Simulation summary

Task: estimate the r2SCAN+rVV10, from the optical spectrum result for Zr₂PbC [P6₃/mmc, no. 194].
Answer: plasma energy of the free electrons 4.94 eV

Task: estimate the r2SCAN+U+rVV10 result for Tl2MnVBr6 [P21/c].
Answer: formation energy -1.10 eV per atom